* W₆CoPtNi₄ (#38): PBEsol mean atomic volume 13 A^3/atom